Computed values

Task: estimate the LAK on r2SCAN geometries result for a Zn atom (with a share of the trapped electrons; neighbours O at 1.94, 2.10 and 2.14 Å; nearest metal Zn at 2.42 Å; 1.59 Å from the defect) at an O vacancy (charge 0; the missing O was bonded to 1 Ga and 2 Zn; nearest metals Zn at 1.6 Å, Zn at 1.6 Å, Ga at 2.4 Å, Zn at 2.7 Å and Zn at 2.8 Å) in amorphous Ga-Zn oxide (Ga:Zn = 1:5) (remark: such values missed their lab check; a learned potential made the glass; the sign means little, as η is near 1).
Answer: quadrupole coupling C_Q of ⁶⁷Zn -22.6 MHz and field-gradient asymmetry η 0.99

Task: estimate the r2SCAN result for a Zn atom (bonded to 5 O; 3.74 Å from the defect) at an O vacancy holding two H (charge 0; as two H on metals; the missing O was bonded to 2 Ga and 1 Zn; nearest metals Ga at 1.7 Å, Ga at 2.0 Å, Zn at 2.4 Å, Zn at 3.0 Å and Zn at 3.3 Å) in amorphous gallium-zinc oxide (1:1 Ga:Zn) (remark: such values missed their lab check; a learned potential made the glass).
Answer: quadrupole coupling C_Q of ⁶⁷Zn -31.9 MHz and field-gradient asymmetry η 0.80

Task: estimate the LAK on r2SCAN geometries result for a Zn atom (bonded to 5 O; to 4 O without the defect; 3.49 Å from the defect) at an O vacancy (charge 0; the missing O was bonded to 1 In and 2 Ga; nearest metals Ga at 1.1 Å, Ga at 1.7 Å, In at 2.6 Å, In at 3.0 Å and Zn at 3.3 Å) in amorphous 2:1:1 indium-gallium-zinc oxide (remark: such values missed their lab check; a learned potential made the glass).
Answer: quadrupole coupling C_Q of ⁶⁷Zn -31.3 MHz

Task: estimate the LAK on r2SCAN geometries result for a Zn atom (bonded to 4 O; 2.42 Å from the defect) at two interstitial H from a split H2 (charge 0; as one H on metal and a hydroxyl; the metals nearest to either H are Zn at 1.6 Å, Zn at 2.4 Å, In at 2.5 Å, Zn at 2.6 Å and In at 2.7 Å) in amorphous indium-zinc oxide (2:1 In:Zn) (remark: such values missed their lab check; a learned potential made the glass).
Answer: quadrupole coupling C_Q of ⁶⁷Zn -13.6 MHz